| Formula | Case | Functional | Remark | Result |
|---|---|---|---|---|
| amorphous Ga-Zn mixed oxide with a molar Ga-to-Zn ratio of 1:2 | Ga atom (bonded to 5 O; 3.84 Å from the defect) at interstitial H (charge +1; as a hydroxyl; nearest metals Ga at 2.4 Å, Zn at 2.5 Å, Zn at 2.5 Å, Zn at 2.6 Å and Zn at 2.8 Å) | r2SCAN | such values missed their lab check; a learned potential made the glass; includes a lasting rearrangement of the glass; the sign means little, as η is near 1 | quadrupole coupling C_Q of ⁷¹Ga 27.0 MHz; field-gradient asymmetry η 0.94 |
| antiparallel HfSe2 homobilayer with the stacking sequence AbC CbA | biaxial strain of -2%, stacking sequence read from the bottom up, capital letters denote anions | rev-vdW-DF2 | not checked against measurements; rough, as the gap is nearly or fully closed; sensitive to the choice of valence shells | energy relative to AbC AcB stacking 67.61 meV per unit cell; interlayer spacing between the facing atomic planes 3.605 Å |
| clean TiN(100) surface | (2,4-dimethylpentadienyl)(ethylcyclopentadienyl)ruthenium adsorbed on a full inhibitor layer of acetic acid (bound by AcOH → C2H3O2* + ½ H2; 5.6 per nm²), 1.78 nm² of surface per supercell | transition-state theory on r2SCAN+rVV10 | not checked against measurements; its electronic state is in doubt; with estimated vibrations | log10 of the rate constant of molecular desorption in s⁻¹ (150 °C) 12.8 |
| [VOF3(H2O)]⁻ in aqueous solution | trigonal bipyramidal, doublet | B3LYP-D4/C-PCM with 12 explicit outer waters | - | mean bond length from V to F 1.888 Å; mean bond length from V to oxo 1.607 Å; mean bond length from V to water 2.036 Å; number of hydrogen bonds donated to the outer waters 2; number of hydrogen bonds accepted from the outer waters 6 |
| I in place of one Al atom 4.7 Å below the Al-terminated θ-CuAl2(001) surface | - | BEEF-vdW on rescaled rev-vdW-DF2 geometries | the same calculation in rev-vdW-DF2 missed its lab check on pure metals; run without spin, though it may be magnetic | substitution energy (I taken from gaseous HI minus ½ H2, Al returned to solid Al) 2.48 eV |
| gaseous SiF2 | name: silicon difluoride | ωB97M-V without VV10//ωB97X-D3(BJ) | - | dipole moment 1.28 D; mean static electronic polarizability 4.29 Å³ |
| solid Al(C14H26N3)(Me)2 (C14H26N3 has SMILES CC(C)(C)NCc1ccc(CNC(C)(C)C)[n-]1) | molecular crystal, space group P-1, 2 formula units per primitive cell | rev-vdW-DF2 | - | mean Al-N bond length 2.114 Å; mean Al-C bond length 1.991 Å; shortest intermolecular C-H contact 2.48 Å; shortest intermolecular H-H contact 2.14 Å; shortest intermolecular C-C contact 3.50 Å |
| monoclinic HfO2 | In_Hf center, charge state -1, free-carrier scattering neglected, defect concentration 1×10²⁰ cm⁻³, lattice parameters a < b < c | r2SCAN + T-matrix and Boltzmann transport | this method missed its lab check on dopants that give free carriers; the defect's scattering is probably a little low; the host's anharmonic force constants fit less well than usual | lattice thermal conductivity at 300 K (along a) 12.6 W/(m K); lattice thermal conductivity at 300 K (along b) 13.9 W/(m K); lattice thermal conductivity at 300 K (perpendicular to a and b) 10.7 W/(m K) |